According to DFT-r2SCAN, thortveitite (scandium disilicate) in C2/m, monoclinic has an absorption length at 30.4 nm (TDDFT) of 8.0 nm, an absorption length at 58.4 nm (TDDFT) of 7.5 nm, a R(30.4 nm) from TDDFT of 3.22 %, a R(58.4 nm) from TDDFT of 9.9 % and an α⁻¹(30.4 nm)/α⁻¹(58.4 nm) of 1.1.
At the DFT-r2SCAN level, Zn2SiO5 in Imm2, orthorhombic shows an absorption length at 30.4 nm (TDDFT) of 20.6 nm, an absorption length at 58.4 nm (TDDFT) of 11.3 nm, a R(30.4 nm) from TDDFT of 0.62 % and a R(58.4 nm) from TDDFT of 5.8 %.